Simulation summary

zinc-blende ZnS, N-for-S substitution, -1 charge state, T_d symmetry; r2SCAN meta-GGA; mean N–Zn distance over 4 neighbors of the defect N atom in a 64-site cell with one k-point: 1.958 Å; total spin moment m_spin: 0 μB